First-principles data

* B1 GaN: PET-OMAD-S (machine-learned potential) ΔE relative to the WZ phase 430.0 meV atom⁻¹
* AlN [P-6m2]: AM05 (remark: doubtful: it includes the strain energy of another functional's geometry) ΔE relative to the WZ phase 757.5 meV atom⁻¹